First-principles data

Formula & Symmetry & Case & Method & Result \\
\hline
tantalum molybdenum nitride (TaMoN) & P4/nmm & Se$_{N}$ center, substitution level 1/8 & v2-sregTM & density of states within about 0.4 eV of the Fermi level 0.281 states/eV per atom \\
intermetallic Zr$_{2}$TiGa$_{2}$ (100) surface & P4/mbm & film 10.5 angstroms in thickness & r2SCAN & net moment 0.49 μB/atom \\